Relaxed structures from a DFT study of an O vacancy near the interface of amorphous Al2O3 on monolayer MoS2

They can include metastable forms and reference structures, such as a clean host or a free molecule. Learned potentials proposed many of the starting structures, and made any amorphous part.

A reaction's end (Al60H9Mo16O93S32, charge +1), relaxed in r2SCAN+rVV10:
210
Lattice="12.6898 0 0 0 10.9897 0 0 0 19.6064" pbc="T T T"
S 3.654 1.666 1.53
S 6.822 1.665 1.531
S 9.991 1.663 1.535
S 5.234 4.405 1.531
S 8.406 4.409 1.528
S 11.587 4.41 1.524
S 3.66 7.146 1.519
S 0.48 7.156 1.507
S 6.821 7.155 1.534
S 9.983 7.165 1.524
S 2.079 9.898 1.537
S 5.244 9.904 1.527
S 8.405 9.906 1.531
S 11.546 9.904 1.543
S 0.453 1.677 1.596
S 2.056 4.406 1.553
Mo 5.236 0.747 3.087
Mo 8.403 0.745 3.089
Mo 11.567 0.739 3.104
Mo 2.07 0.752 3.088
Mo 0.472 3.514 3.12
Mo 3.65 3.492 3.096
Mo 6.822 3.494 3.092
Mo 9.997 3.504 3.086
Mo 2.067 6.247 3.078
Mo 5.235 6.233 3.089
Mo 8.409 6.238 3.085
Mo 11.582 6.249 3.067
Mo 0.461 8.982 3.07
Mo 3.666 8.973 3.079
Mo 6.827 8.991 3.09
Mo 9.984 8.99 3.098
S 3.652 1.655 4.642
S 9.988 1.673 4.642
S 11.571 4.447 4.634
S 0.476 7.159 4.633
S 3.651 7.151 4.646
S 6.822 7.155 4.645
S 9.999 7.155 4.639
S 2.057 9.879 4.596
S 5.236 9.904 4.645
S 0.474 1.662 4.66
S 6.819 1.662 4.651
S 2.07 4.431 4.658
S 5.236 4.404 4.654
S 8.41 4.409 4.65
S 8.403 9.907 4.658
S 11.58 9.894 4.652
H 1.944 10.652 6.577
H 8.307 7.024 6.749
H 8.976 1.999 7.045
H 3.178 2.324 7.304
O 11.36 3.511 7.319
O 2.209 2.634 7.356
O 2.247 10.913 7.461
O 11.631 6.584 7.68
O 8.496 6.905 7.692
O 10.518 9.151 7.654
O 12.312 0.648 7.823
O 9.398 1.649 7.836
O 4.686 2.043 7.773
O 0.726 8.9 7.856
O 6.62 4.556 7.975
Al 11.187 2.02 8.13
O 3.828 4.791 8.095
Al 11.981 4.893 8.105
O 1.049 5.343 8.052
Al 1.303 1.317 8.231
Al 10.209 7.551 8.171
Al 11.97 9.876 8.207
Al 0.747 7.145 8.285
O 2.703 7.577 8.303
Al 5.225 3.612 8.38
O 4.516 9.896 8.422
Al 2.174 4.059 8.464
Al 2.493 9.379 8.455
Al 7.099 6.077 8.562
O 5.592 7.137 8.564
Al 5.129 0.612 8.678
Al 3.932 6.42 8.747
O 6.798 1.091 9.12
O 0.483 2.772 9.225
Al 5.502 8.73 9.35
Al 8.52 1.416 9.381
O 2.332 1.101 9.67
O 11.553 4.831 9.845
O 10.841 1.935 9.9
O 10.09 7.209 9.883
O 0.22 7.309 9.999
O 11.998 9.908 9.999
O 9.343 0.049 10.142
O 5.247 3.418 10.186
O 2.615 3.771 10.155
O 6.865 9.361 10.215
O 2.152 9.639 10.237
O 7.583 6.184 10.269
O 4.84 0.55 10.498
O 3.685 6.18 10.516
O 8.002 2.583 10.629
Al 11.786 3.264 10.642
Al 1.612 2.395 10.652
Al 11.51 6.397 10.74
Al 11.194 0.301 10.79
Al 6.182 1.938 10.829
Al 3.112 0.138 10.946
O 4.644 8.577 10.885
Al 0.554 8.852 10.892
Al 8.21 10.108 11.049
Al 3.972 4.471 11.095
Al 8.908 7.134 11.275
O 0.118 0.936 11.394
Al 3.39 7.588 11.616
Al 6.805 5.61 11.725
Al 5.622 9.959 11.727
O 0.486 3.255 11.84
O 9.132 8.826 11.796
O 7.055 0.18 11.987
Al 8.838 3.119 12.049
O 10.556 3.516 12.014
O 2.605 1.683 12.146
O 10.193 6.213 12.107
O 1.729 7.942 12.144
O 5.302 4.975 12.285
O 12.535 5.71 12.256
O 12.016 8.422 12.309
O 3.904 10.351 12.426
O 10.611 10.845 12.485
O 5.866 2.284 12.606
O 2.853 4.415 12.643
O 7.692 4.327 12.664
O 7.692 6.797 12.698
Al 0.735 1.554 12.913
Al 10.499 9.123 12.95
Al 0.984 4.448 13.091
Al 10.935 4.917 13.081
Al 0.421 7.186 13.132
O 8.811 1.816 13.211
O 6.222 9.048 13.181
O 3.997 7.166 13.303
Al 7.077 1.244 13.589
Al 3.193 2.726 13.61
Al 6.066 3.82 13.637
Al 10.319 1.06 13.71
O 1.423 0.06 13.802
Al 3.161 10.852 13.88
Al 3.347 5.645 13.989
Al 8.122 5.696 14.006
O 11.997 1.568 14.1
O 1.474 2.878 14.145
O 1.523 5.913 14.146
Al 4.921 8.419 14.15
O 12.172 4.355 14.317
O 9.616 4.743 14.308
O 9.475 8.701 14.422
O 4.353 3.905 14.457
O 3.757 1.329 14.668
O 12.028 7.154 14.682
Al 7.505 9.165 14.724
O 6.862 2.647 14.8
O 6.562 5.247 14.838
O 6.942 10.93 14.812
O 3.707 9.536 14.948
O 11.74 9.776 14.974
Al 0.289 10.965 15.127
O 9.791 0.44 15.223
Al 12.607 2.847 15.393
O 6.054 8.22 15.482
O 8.536 6.618 15.606
Al 0.051 5.644 15.674
Al 10.237 7.137 15.657
O 3.651 5.905 15.786
Al 9.884 4.342 16.046
Al 12.555 8.413 16.025
Al 10.057 9.794 16.014
Al 4.492 4.402 16.176
O 1.195 9.64 16.201
O 0.52 1.319 16.279
O 10.787 2.835 16.268
Al 4.116 1.481 16.414
O 10.992 5.653 16.399
O 8.259 9.619 16.412
Al 7.089 2.715 16.53
O 0.71 4.131 16.482
Al 7.242 5.717 16.46
Al 2.919 9.571 16.521
Al 7.099 0.012 16.647
O 0.959 7.015 16.607
Al 9.907 1.372 16.702
O 3.459 3.091 16.828
O 8.223 4.194 16.784
O 10.893 8.335 16.765
O 5.785 1.389 16.902
H 5.844 4.002 17.009
O 8.207 1.448 17.129
Al 2.635 6.647 17.1
O 3.049 0.249 17.208
Al 5.54 8.06 17.158
O 3.653 8.157 17.314
O 10.592 10.96 17.499
Al 2.025 3.862 17.614
O 6.212 6.534 17.575
Al 1.392 0.821 17.703
O 5.947 9.773 17.663
H 11.366 10.811 18.077
O 2.658 5.336 18.203
H 5.521 10.159 18.44
O 1.604 2.398 18.558
O 0.367 10.822 18.657
H 0.655 10.134 19.259
H 1.109 2.413 19.4

A reaction's end (Al60H9Mo16O93S32, charge +1), relaxed in r2SCAN+rVV10:
210
Lattice="12.6898 0 0 0 10.9897 0 0 0 19.6064" pbc="T T T"
S 3.596 1.638 1.524
S 6.765 1.637 1.523
S 9.937 1.634 1.525
S 5.175 4.376 1.529
S 8.349 4.379 1.519
S 11.533 4.381 1.515
S 0.426 7.127 1.5
S 3.601 7.12 1.518
S 6.76 7.122 1.532
S 9.93 7.137 1.515
S 2.024 9.87 1.532
S 5.183 9.877 1.522
S 8.349 9.88 1.521
S 11.494 9.877 1.532
S 0.398 1.651 1.587
S 1.999 4.379 1.551
Mo 2.013 0.724 3.082
Mo 5.18 0.72 3.081
Mo 8.347 0.718 3.08
Mo 11.513 0.712 3.095
Mo 0.415 3.485 3.115
Mo 3.592 3.463 3.092
Mo 6.766 3.466 3.086
Mo 9.941 3.475 3.075
Mo 2.009 6.219 3.075
Mo 5.174 6.203 3.089
Mo 8.356 6.207 3.076
Mo 11.527 6.22 3.058
Mo 3.609 8.946 3.078
Mo 0.405 8.954 3.062
Mo 6.769 8.966 3.08
Mo 9.929 8.963 3.087
S 3.596 1.626 4.637
S 6.764 1.634 4.644
S 9.932 1.645 4.632
S 8.356 4.381 4.642
S 11.512 4.418 4.626
S 0.418 7.132 4.626
S 3.592 7.123 4.645
S 6.768 7.128 4.636
S 9.945 7.128 4.628
S 1.998 9.853 4.593
S 5.182 9.877 4.64
S 8.348 9.88 4.648
S 11.524 9.867 4.643
S 0.418 1.634 4.655
S 2.012 4.402 4.655
S 5.179 4.373 4.651
H 1.959 10.635 6.585
H 8.345 7.023 6.729
H 9.047 2.042 7.063
H 3.207 2.327 7.3
O 11.386 3.52 7.323
O 2.236 2.634 7.351
O 2.289 10.909 7.455
O 10.552 9.163 7.639
O 11.659 6.595 7.672
O 8.522 6.912 7.675
O 12.35 0.65 7.825
O 9.45 1.658 7.848
O 4.711 2.038 7.757
O 6.631 4.566 7.943
O 0.757 8.909 7.857
O 3.843 4.793 8.089
Al 12.006 4.906 8.103
O 1.074 5.35 8.051
Al 1.342 1.313 8.228
Al 11.245 2.034 8.159
Al 10.236 7.563 8.157
Al 12 9.882 8.212
Al 0.781 7.154 8.288
O 2.729 7.58 8.3
Al 5.242 3.615 8.36
O 4.541 9.886 8.449
Al 2.19 4.057 8.467
Al 7.122 6.081 8.543
Al 2.53 9.382 8.467
O 5.613 7.141 8.575
Al 5.147 0.611 8.679
Al 3.953 6.42 8.747
O 6.821 1.074 9.104
O 0.506 2.772 9.215
Al 8.537 1.401 9.37
Al 5.53 8.725 9.386
O 2.365 1.103 9.669
O 11.582 4.847 9.843
O 10.884 1.94 9.925
O 10.125 7.234 9.867
O 0.256 7.323 10.002
O 12.029 9.913 10.001
O 9.37 0.052 10.143
O 5.263 3.416 10.16
O 2.63 3.765 10.156
O 7.628 6.183 10.237
O 2.187 9.647 10.246
O 6.9 9.345 10.255
O 4.869 0.566 10.498
O 3.695 6.177 10.511
O 8.02 2.575 10.61
Al 1.625 2.386 10.655
Al 11.804 3.289 10.655
Al 11.541 6.418 10.735
Al 11.231 0.305 10.801
Al 6.194 1.952 10.814
O 4.681 8.559 10.929
Al 0.591 8.864 10.902
Al 3.149 0.148 10.956
Al 3.989 4.469 11.09
Al 8.252 10.113 11.073
Al 8.944 7.161 11.255
O 0.169 0.928 11.398
Al 3.424 7.557 11.643
Al 6.843 5.615 11.693
O 0.504 3.258 11.841
O 9.19 8.841 11.812
Al 5.663 9.935 11.776
O 7.086 0.153 12.025
Al 8.86 3.129 12.023
O 10.575 3.542 12.016
O 10.23 6.239 12.088
O 2.628 1.685 12.155
O 5.337 4.973 12.239
O 1.768 7.945 12.154
O 12.569 5.723 12.256
O 12.059 8.444 12.32
O 3.946 10.364 12.442
O 10.639 10.86 12.491
O 5.898 2.296 12.589
O 7.739 4.349 12.629
O 2.874 4.42 12.645
O 7.721 6.83 12.643
Al 0.765 1.559 12.919
Al 10.546 9.141 12.992
Al 1.01 4.456 13.093
Al 10.961 4.95 13.074
Al 0.456 7.196 13.139
O 8.832 1.836 13.195
O 4.016 7.131 13.337
O 6.231 9.023 13.25
Al 7.098 1.267 13.592
Al 3.215 2.743 13.622
Al 6.085 3.843 13.613
Al 10.33 1.079 13.706
O 1.439 0.062 13.818
Al 3.179 10.858 13.887
Al 8.154 5.758 13.967
O 12.014 1.571 14.099
O 1.489 2.885 14.147
Al 3.378 5.608 14.054
O 1.547 5.905 14.17
Al 4.915 8.385 14.192
O 12.183 4.368 14.313
O 9.646 4.827 14.302
O 9.463 8.699 14.448
O 4.368 3.93 14.465
O 3.764 1.336 14.674
O 6.581 5.317 14.7
O 12.055 7.173 14.675
Al 7.499 9.181 14.749
O 6.888 2.676 14.787
O 6.935 10.949 14.813
O 11.719 9.79 14.939
O 3.7 9.526 14.968
Al 0.27 10.988 15.117
O 9.774 0.461 15.214
Al 12.617 2.867 15.391
O 6.037 8.189 15.549
O 8.469 6.629 15.641
Al 0.061 5.666 15.667
Al 10.174 7.155 15.695
O 3.687 5.89 15.849
Al 9.901 4.374 16.03
Al 12.537 8.417 16.006
Al 10.043 9.825 16.021
O 10.792 2.859 16.242
O 1.156 9.66 16.209
O 0.511 1.336 16.279
Al 4.636 4.37 16.255
Al 4.095 1.506 16.421
Al 7.144 5.593 16.387
O 10.995 5.692 16.403
O 8.238 9.657 16.431
Al 7.013 2.809 16.544
O 0.712 4.154 16.483
Al 2.872 9.588 16.523
Al 7.104 0.092 16.633
O 0.97 7.042 16.608
Al 9.876 1.419 16.683
O 3.453 3.107 16.844
O 8.262 4.216 16.771
O 10.881 8.365 16.764
O 5.76 1.405 16.9
O 8.179 1.518 17.115
Al 2.633 6.642 17.11
O 3.028 0.259 17.215
Al 5.49 8.232 17.189
O 3.648 8.191 17.349
O 10.571 0.016 17.486
Al 2.035 3.893 17.613
Al 1.374 0.851 17.709
O 6.381 6.752 17.701
O 5.946 9.877 17.709
H 11.342 10.866 18.069
O 2.609 5.372 18.261
H 5.454 10.335 18.401
O 1.585 2.428 18.561
H 6.297 6.371 18.587
O 0.344 10.863 18.673
H 0.614 10.109 19.199
H 1.068 2.459 19.386

A reaction's end (Al60H9Mo16O93S32, charge +1), relaxed in r2SCAN+rVV10:
210
Lattice="12.6898 0 0 0 10.9897 0 0 0 19.6064" pbc="T T T"
S 3.639 1.669 1.521
S 6.806 1.669 1.525
S 9.973 1.667 1.53
S 2.039 4.416 1.533
S 5.221 4.412 1.522
S 8.39 4.415 1.522
S 11.566 4.416 1.515
S 0.461 7.165 1.501
S 3.645 7.154 1.512
S 6.806 7.162 1.528
S 9.966 7.172 1.519
S 2.064 9.904 1.532
S 5.229 9.91 1.522
S 8.389 9.91 1.527
S 11.529 9.91 1.538
S 0.43 1.678 1.593
Mo 11.548 0.743 3.101
Mo 2.053 0.758 3.08
Mo 5.22 0.753 3.081
Mo 8.386 0.75 3.085
Mo 0.454 3.521 3.106
Mo 3.634 3.498 3.081
Mo 6.805 3.499 3.085
Mo 9.98 3.509 3.079
Mo 5.22 6.239 3.082
Mo 8.392 6.244 3.079
Mo 2.05 6.255 3.069
Mo 11.564 6.254 3.06
Mo 0.445 8.989 3.065
Mo 3.65 8.979 3.074
Mo 6.81 8.996 3.085
Mo 9.968 8.995 3.094
S 3.636 1.664 4.633
S 6.801 1.669 4.646
S 9.97 1.679 4.638
S 2.054 4.436 4.643
S 5.217 4.409 4.644
S 8.393 4.414 4.644
S 11.556 4.45 4.626
S 0.46 7.164 4.625
S 3.635 7.156 4.638
S 6.805 7.159 4.64
S 9.983 7.159 4.634
S 2.041 9.887 4.591
S 5.219 9.91 4.64
S 11.564 9.899 4.649
S 0.458 1.671 4.652
S 8.387 9.912 4.654
H 1.926 10.658 6.581
H 8.314 7.025 6.757
H 8.966 2.003 7.05
H 3.176 2.328 7.308
O 11.364 3.514 7.319
O 2.207 2.639 7.356
O 2.24 10.92 7.46
O 11.632 6.581 7.687
O 8.501 6.906 7.7
O 10.52 9.148 7.661
O 12.307 0.651 7.825
O 9.394 1.652 7.837
O 4.685 2.057 7.778
O 0.724 8.902 7.856
O 6.629 4.562 7.969
Al 11.182 2.024 8.132
O 3.839 4.802 8.086
Al 11.986 4.89 8.118
O 1.054 5.347 8.053
Al 1.297 1.326 8.235
Al 10.212 7.548 8.182
Al 11.969 9.879 8.214
Al 0.746 7.147 8.289
O 2.707 7.583 8.302
Al 5.235 3.622 8.385
O 4.525 9.913 8.408
Al 2.19 4.07 8.456
O 5.6 7.148 8.55
Al 2.491 9.385 8.453
Al 7.102 6.08 8.569
Al 5.134 0.627 8.681
Al 3.942 6.429 8.743
O 6.801 1.104 9.121
O 0.479 2.773 9.234
Al 5.513 8.745 9.329
Al 8.523 1.423 9.39
O 2.325 1.105 9.671
O 10.831 1.938 9.899
O 11.558 4.827 9.857
O 10.089 7.203 9.893
O 0.218 7.31 10.002
O 11.996 9.91 10.007
O 9.342 0.052 10.149
O 2.63 3.772 10.142
O 5.265 3.44 10.195
O 6.869 9.374 10.208
O 2.15 9.642 10.233
O 7.57 6.182 10.279
O 4.837 0.568 10.496
O 3.696 6.181 10.509
O 8.005 2.584 10.64
Al 1.622 2.408 10.655
Al 11.793 3.253 10.65
Al 11.185 0.303 10.796
Al 6.184 1.945 10.849
Al 11.514 6.394 10.752
Al 3.11 0.145 10.942
O 4.646 8.59 10.853
Al 0.552 8.852 10.897
Al 3.98 4.471 11.096
Al 8.207 10.114 11.056
Al 8.904 7.128 11.283
O 0.096 0.95 11.403
Al 3.391 7.609 11.588
Al 6.795 5.604 11.743
Al 5.619 9.96 11.718
O 0.498 3.263 11.846
O 9.126 8.826 11.798
O 7.043 0.198 11.982
O 10.565 3.507 12.025
O 2.597 1.676 12.148
Al 8.84 3.123 12.06
O 10.195 6.209 12.118
O 1.731 7.95 12.134
O 5.285 4.984 12.326
O 12.542 5.71 12.268
O 12.02 8.415 12.32
O 3.898 10.338 12.406
O 10.607 10.838 12.494
O 5.846 2.303 12.627
O 2.872 4.385 12.631
O 7.693 4.328 12.663
O 7.695 6.8 12.699
Al 0.744 1.556 12.914
Al 10.497 9.113 12.945
Al 1.008 4.447 13.102
Al 10.948 4.911 13.087
Al 0.446 7.181 13.139
O 8.808 1.817 13.219
O 4.016 7.182 13.24
O 6.227 9.056 13.174
Al 7.068 1.257 13.597
Al 3.21 2.726 13.633
Al 10.316 1.059 13.713
Al 6.042 3.837 13.699
O 1.422 0.05 13.802
Al 3.429 5.633 13.938
Al 3.161 10.829 13.862
Al 8.141 5.694 13.998
O 12 1.562 14.107
O 1.568 5.902 14.138
Al 4.934 8.394 14.139
O 1.48 2.871 14.156
O 12.188 4.357 14.329
O 9.627 4.731 14.31
O 9.494 8.685 14.429
O 4.312 3.932 14.54
O 3.785 1.295 14.636
O 12.073 7.157 14.703
Al 7.51 9.17 14.721
O 6.854 2.644 14.817
O 6.595 5.258 14.811
O 6.951 10.933 14.812
O 3.708 9.511 14.932
O 11.746 9.776 15.001
Al 0.292 10.965 15.128
O 9.797 0.44 15.23
Al 12.597 2.839 15.395
O 6.072 8.224 15.474
O 8.545 6.604 15.617
Al 0.047 5.637 15.683
O 3.76 6.057 15.671
Al 10.23 7.144 15.674
Al 12.565 8.405 16.038
Al 10.072 9.798 16.023
Al 9.866 4.349 16.054
O 1.209 9.622 16.206
O 0.529 1.313 16.287
O 10.781 2.842 16.273
Al 4.137 1.433 16.377
Al 4.278 4.471 16.358
Al 7.216 5.712 16.443
O 10.992 5.655 16.4
O 8.273 9.62 16.41
Al 7.064 2.721 16.546
O 0.682 4.125 16.516
Al 2.934 9.559 16.51
Al 7.114 0.015 16.648
O 0.986 6.981 16.647
Al 9.902 1.377 16.706
O 3.376 2.959 16.784
O 8.201 4.193 16.793
O 10.905 8.332 16.782
O 5.79 1.376 16.912
H 5.754 4.027 16.988
Al 2.702 6.671 16.979
O 8.204 1.456 17.135
O 3.068 0.216 17.203
Al 5.565 8.068 17.152
O 3.672 8.167 17.329
O 10.59 10.968 17.511
Al 2.007 3.763 17.582
O 6.229 6.55 17.585
Al 1.413 0.787 17.696
O 5.967 9.777 17.662
O 2.991 5.178 17.854
H 11.37 10.822 18.08
H 5.512 10.175 18.416
O 1.585 2.361 18.587
O 0.376 10.807 18.662
H 0.649 10.067 19.205
H 1.043 2.361 19.403

A reaction's end (Al60H9Mo16O93S32, charge +1), relaxed in r2SCAN+rVV10:
210
Lattice="12.6898 0 0 0 10.9897 0 0 0 19.6064" pbc="T T T"
S 3.556 1.674 1.513
S 6.722 1.671 1.505
S 9.896 1.67 1.516
S 1.955 4.412 1.543
S 5.132 4.415 1.512
S 8.308 4.418 1.505
S 11.491 4.416 1.508
S 0.384 7.162 1.491
S 3.559 7.152 1.503
S 6.722 7.162 1.515
S 9.888 7.172 1.506
S 1.981 9.905 1.52
S 5.147 9.909 1.509
S 8.309 9.909 1.511
S 11.45 9.911 1.527
S 0.354 1.686 1.583
Mo 11.47 0.746 3.089
Mo 1.972 0.758 3.072
Mo 5.139 0.753 3.067
Mo 8.305 0.752 3.065
Mo 0.373 3.52 3.11
Mo 3.552 3.5 3.081
Mo 6.723 3.503 3.068
Mo 9.898 3.512 3.065
Mo 5.138 6.241 3.072
Mo 8.31 6.245 3.064
Mo 1.968 6.253 3.064
Mo 11.485 6.255 3.05
Mo 0.364 8.989 3.054
Mo 3.567 8.979 3.062
Mo 6.73 8.996 3.072
Mo 9.887 8.997 3.08
S 0.378 1.667 4.648
S 3.558 1.661 4.624
S 6.722 1.67 4.627
S 9.886 1.68 4.621
S 1.973 4.437 4.646
S 5.141 4.411 4.635
S 8.31 4.416 4.628
S 11.468 4.453 4.619
S 0.378 7.167 4.617
S 3.554 7.158 4.63
S 6.726 7.161 4.628
S 9.901 7.162 4.619
S 1.959 9.888 4.582
S 5.139 9.911 4.626
S 8.306 9.916 4.638
S 11.483 9.901 4.636
H 1.968 10.635 6.583
H 8.355 7.004 6.735
H 9.031 1.974 7.033
H 3.211 2.321 7.3
O 11.407 3.508 7.316
O 2.243 2.631 7.355
O 2.292 10.905 7.457
O 10.56 9.149 7.647
O 11.673 6.582 7.675
O 8.53 6.898 7.682
O 12.355 0.644 7.825
O 9.445 1.644 7.837
O 4.721 2.032 7.77
O 0.767 8.899 7.859
O 6.645 4.552 7.957
Al 11.235 2.019 8.135
O 3.857 4.785 8.1
Al 12.022 4.892 8.104
O 1.089 5.342 8.058
Al 1.347 1.31 8.231
Al 10.247 7.547 8.158
Al 12.009 9.873 8.211
Al 0.792 7.144 8.29
O 2.74 7.573 8.314
Al 5.254 3.607 8.373
O 4.545 9.883 8.449
Al 2.204 4.05 8.475
Al 2.536 9.377 8.466
Al 7.132 6.068 8.552
O 5.623 7.129 8.58
Al 5.16 0.604 8.685
Al 3.963 6.41 8.76
O 6.833 1.074 9.117
O 0.524 2.77 9.225
Al 8.552 1.407 9.374
Al 5.528 8.715 9.38
O 2.376 1.1 9.67
O 11.6 4.831 9.845
O 10.881 1.935 9.903
O 10.135 7.206 9.867
O 0.267 7.314 10.004
O 12.036 9.909 10.002
O 9.376 0.048 10.143
O 5.28 3.413 10.178
O 2.65 3.763 10.165
O 6.893 9.349 10.24
O 2.188 9.648 10.244
O 7.633 6.164 10.252
O 4.881 0.554 10.505
O 3.719 6.165 10.528
O 8.032 2.573 10.622
Al 11.824 3.264 10.646
Al 1.645 2.386 10.658
Al 11.557 6.401 10.733
Al 11.231 0.303 10.791
Al 6.209 1.944 10.825
O 4.682 8.549 10.924
Al 0.603 8.857 10.897
Al 3.156 0.139 10.951
Al 4.009 4.461 11.106
Al 8.249 10.104 11.056
Al 8.953 7.131 11.255
O 0.156 0.943 11.393
Al 6.855 5.594 11.713
Al 3.444 7.54 11.665
O 0.523 3.258 11.846
O 9.185 8.822 11.779
Al 5.667 9.928 11.761
O 7.098 0.14 12.029
Al 8.873 3.114 12.039
O 10.59 3.521 12.012
O 10.249 6.225 12.091
O 2.638 1.675 12.151
O 1.786 7.94 12.158
O 5.351 4.961 12.274
O 12.59 5.72 12.262
O 12.073 8.442 12.315
O 3.949 10.349 12.436
O 10.643 10.852 12.486
O 5.909 2.276 12.604
O 7.742 4.323 12.659
O 2.895 4.41 12.66
O 7.74 6.801 12.664
Al 0.764 1.56 12.916
Al 10.54 9.126 12.939
Al 1.03 4.451 13.099
Al 10.981 4.929 13.069
Al 0.472 7.197 13.139
O 8.837 1.818 13.205
O 6.246 9.013 13.222
O 4.031 7.122 13.365
Al 7.107 1.233 13.601
Al 3.229 2.736 13.607
Al 6.098 3.819 13.642
Al 10.341 1.064 13.712
O 1.438 0.054 13.803
Al 3.171 10.828 13.875
Al 8.171 5.727 13.991
O 12.019 1.573 14.101
O 1.506 2.871 14.15
Al 3.407 5.588 14.09
O 1.568 5.892 14.184
Al 4.935 8.398 14.196
O 12.203 4.36 14.313
O 9.67 4.793 14.298
O 9.513 8.717 14.41
O 4.39 3.893 14.48
O 3.768 1.312 14.659
O 12.091 7.192 14.677
Al 7.523 9.139 14.731
O 6.874 2.612 14.815
O 6.627 5.265 14.791
O 6.914 10.922 14.845
O 3.706 9.528 14.969
O 11.741 9.816 14.988
Al 0.303 10.985 15.128
O 9.763 0.474 15.224
Al 12.627 2.86 15.393
O 6.065 8.238 15.53
O 8.541 6.675 15.583
Al 0.114 5.67 15.662
Al 10.248 7.176 15.655
O 3.72 5.819 15.886
Al 9.967 4.39 16.024
Al 12.58 8.419 16.03
Al 10.095 9.833 16.009
O 1.192 9.655 16.214
O 0.529 1.334 16.28
O 10.791 2.847 16.261
Al 4.703 4.314 16.289
Al 3.947 1.479 16.39
O 11.049 5.707 16.383
O 8.307 9.617 16.402
Al 7.091 2.977 16.515
O 0.721 4.141 16.482
Al 7.249 5.737 16.457
Al 2.909 9.546 16.544
O 1.018 7.035 16.608
Al 7.161 10.966 16.64
Al 9.827 1.43 16.692
O 8.342 4.284 16.772
O 10.918 8.367 16.767
O 3.444 3.084 16.867
O 5.607 1.197 17.03
O 8.086 1.524 17.105
Al 2.682 6.615 17.139
O 2.983 0.235 17.24
Al 5.576 8.059 17.208
O 3.684 8.154 17.341
O 10.515 0.034 17.511
Al 2.022 3.881 17.631
O 6.304 6.575 17.633
Al 1.33 0.821 17.735
O 6.064 9.729 17.76
H 5.585 1.36 17.987
H 11.287 10.895 18.097
O 2.587 5.35 18.292
O 1.559 2.407 18.568
H 5.746 10.015 18.628
O 0.271 10.846 18.672
H 0.518 10.084 19.198
H 1.055 2.447 19.402
